| Crystal | Case | Theory | Remark | Initial-state In 1s binding-energy shift (relative to its element's mean in the defect-free film) [eV] | Initial-state In 1s binding-energy shift (relative to the same atom without the defect) [eV] |
|---|---|---|---|---|---|
| InGaZnO4 (amorphous) | In atom (bonded to 6 O; 3.94 Å from the defect) at an O vacancy holding one H (charge -1; as H on metal; the missing O was bonded to 1 In, 1 Ga and 1 Zn; nearest metals Ga at 1.8 Å, Zn at 2.1 Å, In at 2.6 Å, Zn at 2.7 Å and Zn at 3.3 Å) | r²SCAN | not checked against measurements; a learned potential made the glass; it may ionize in a larger cell; metals trap two of the electrons, and in HSE06 such forms are almost never as stable as charge +1; includes a lasting rearrangement of the glass; without the cell's charged background, about 0.2 eV higher per unit of positive charge; with the core hole its sign may differ | 0.29 | -0.14 |